DFT results

LiAg₂TaSe₄ (P4̄2m, #111) by PET-OMat-S (machine-learned potential) (remark: without LO-TO splitting) => highest Γ-point phonon frequency 357 cm-1
Ba₃Fe₂SnO₉ (P3̄m1, #164) by r2SCAN => largest local magnetic moment (spin contribution) 3.411 μB
PbSnTe2 (P4/mmm) by PBEsol (remark: doubtful: the gap is so narrow that the bands may be crossed or inverted) => calculated direct gap E_g,dir 0.040 eV
Pd₆Si (P4/mmm, #123), pressurized to 6 GPa by M06-SX => D(E) averaged from about 0.2 eV below to about 0.2 eV above E_F 0.207 states/eV per atom
LuRhH6 (R-3m) by HSE06 => calculated direct gap E_g,dir 2.908 eV
TiMnCoSn (F4̄3m, #216) by PBEsol => incompressibility 198 GPa
ZrPdGe (P6̄m2, #187) by PET-OMAD-S (machine-learned potential) (remark: without LO-TO splitting) => highest Γ-point phonon frequency 246 cm-1
Ga2AlPAs2 (Imm2) by PBEsol => lowest optical-branch frequency at the BZ center (negative for an imaginary mode) 71.39 cm-1
C₂H₄P₄ (Cc, #9) by LDA => calculated direct gap E_g,dir 2.364 eV
Co₄PdFe (Cm, #8) by HSE06 => calculated bandgap energy 0.0 eV
Ti₄VGe₃ (I4/mcm, #140), under uniaxial strain of -1.2% in the [110] direction by PBEsol => D(E) averaged from about 0.4 eV below to about 0.4 eV above E_F 0.869 states/eV per atom, ΔE vs. the undeformed cell 2.117 meV per atom, tension-positive uniaxial stress -3.579 GPa
C₁₆H₃₀Si₂ (P1̄, #2), pressurized to 0.5 GPa by TASK => directionally averaged hole effective mass (harmonic mean) 2.754 m₀